Simulation summary

Calculations on an O atom (bonded to 1 In, 1 Ga and 1 Zn; 2.66 Å from the defect) at an O vacancy holding one H (charge -1; as H on metal; the missing O was bonded to 2 In, 1 Ga and 1 Zn; nearest metals Zn at 1.9 Å, Ga at 2.0 Å, In at 2.6 Å, In at 2.8 Å and Ga at 3.2 Å) in low-density amorphous InGaZnO4 (5.53 g/cm³) with r2SCAN meta-GGA (remark: not checked against measurements; a learned potential made the glass; metals trap two of the electrons, and in HSE06 such forms are almost never as stable as charge +1; without the cell's charged background, about 0.2 eV higher per unit of positive charge; with the core hole its sign may differ) yield a ΔEB(O 1s, initial state) with respect to the pristine-film O average of 0.07 eV and an initial-state contribution to the O 1s binding energy shift, referenced to the same atom with no defect present of 0.22 eV.
With rev-vdW-DF2, we obtain for the band of the symmetric Al-O stretch of O bonded to two Al and Hf (mixed with the Hf-O stretch of O bonded to two Al and Hf; skeletal bend at Al bonded to six O; one mode per cell) at the reacting site after the step O-H* + Hf(OMe)4 → O-Hf(OMe)3* + MeOH on hydroxyl-covered (0001) face of alpha-Al2O3 with 15.3 bridged OH groups/nm² (1.4 nm² supercell) (remark: the product may have lower forms) a mean bond distance of the stretching bonds of 1.808 Å.
With ωB97M-V//ωB97X-D3(BJ), we obtain for gaseous SnFCl (name: chlorofluorotin) a Cl 3p weight in the hole orbital created by vertical ionization of 36 %, a Sn 5s weight in the hole orbital created by vertical ionization of 33 %, a Sn 5p weight in the hole orbital created by vertical ionization of 17 %, a F 2p weight in the hole orbital created by vertical ionization of 12 % and a r.m.s. radius of the orbital that loses an electron on vertical ionisation of 2.0 Å.
Calculations on the wet chemical oxidation of the Si-Si bond in silicon (cluster model Si(SiH3)2(OH)-SiH3) by aqueous ClO⁻ (3 more waters included explicitly, 1 mol dm⁻³ etchant, oxidation proceeds stepwise) with ωB97M-V/SMD//B3LYP-D4 (remark: this method missed its lab check) yield an overall free-energy barrier ΔG‡ (25 °C, largest climb from the reactants or any earlier minimum) of 44.6 kJ mol⁻¹, a log10 of the Eyring rate constant per bond (s⁻¹) at 25 °C and 1 M etchant of 5.0 and a log10 of the dilute-limit bimolecular TST rate constant per bond in M⁻¹ s⁻¹ at 25 °C of 5.0.
With PBE0-D3(BJ)//ωB97X-D3(BJ), we obtain for the process LaHCl2(g) + e⁻ → LaCl2(g) + H⁺(g) + 2e⁻ (remark: not checked against measurements) a thermodynamic energy threshold E_thr at 0 K of 16.41 eV.
Calculations on A15 Nb3Te (after r2SCAN structural relaxation) with HSE06 + Boltzmann transport with a constant relaxation time (remark: the same calculation in r2SCAN missed its lab check on Hall coefficients for a constant mean free path) yield an ordinary RH (295 K, B → 0) of -3.86 ×10⁻¹⁰ m³/C.
With rev-vdW-DF2//r2SCAN+rVV10, we obtain for an inhibitor layer of aniline (bound by aniline → C6H6N* + H*) on bare C54-TiSi2(001) (1.57 nm² cell) (remark: r2SCAN+rVV10 missed its lab check on layers' densities and losses; its electronic state is in doubt; the full layer is bonded otherwise than a lone molecule; the slab has a lower form) a coverage-dependent reaction energy per added molecule (4.5 to 5.1 molecules per nm²) of -0.49 eV.
Calculations on H(i) in magnesium oxide (charge -1, Td symmetry, local vibrational mode: the only one, 3-fold degenerate) with r2SCAN meta-GGA yield a harmonic vibrational wavenumber of 1737 1/cm and a harmonic wavenumber with deuterium substituted for the hydrogen atom of the defect of 1249 1/cm.